Calculated properties

| Formula | System | Functional | Remark | Energy barrier for the surface reaction from the adsorbed initial state [eV] |
|---|---|---|---|---|
| splitting of surface-bound SiFI into surface-bound SiF and one iodine adatom on the nickel/silicon-terminated (010) face of NiSi (b the shortest axis, c the longest) | - | RPBE//rev-vdW-DF2 | - | 0.26 |
| the reaction AlH2(acac)* → AlH(acac)* + H* on Ir(111) | acac: acetylacetonate | r²SCAN+rVV10//rev-vdW-DF2 | the same calculation in rev-vdW-DF2 missed its lab check; a bond is so stretched that an adsorbate may be little more than its pieces | 0.10 |
| CNH₂(ads) → CNH(ads) + H(ads) on Al₃Sc(111) with mixed Al/Sc termination | - | rev-vdW-DF2 | this method missed its lab check | 1.14 |
| reaction Al(N(CH3)2)I* → AlI* + N(CH3)2* on Al-terminated θ-CuAl2(001) | - | RPBE//rev-vdW-DF2 | - | 1.01 |